LAK on r²SCAN geometries run on reduced-density amorphous InGaZnO₄ (ρ = 5.24 g cm⁻³), O atom (neighbours Ga at 1.92 Å (which has 3 O), Zn at 1.93 Å (3 O), Zn at 1.94 Å (4 O), Zn at 2.08 Å (4 O); 2.83 Å from the defect) at an O vacancy (charge 0; the missing O was bonded to 2 Ga and 1 Zn; nearest metals Ga at 1.5 Å, Ga at 1.6 Å, Zn at 1.9 Å, Zn at 3.1 Å and Ga at 3.7 Å) (remark: such values missed their lab check; a learned potential made the glass) finished: C_Q(¹⁷O) = 2.52 MHz, asymmetry parameter η of the electric field gradient tensor = 0.83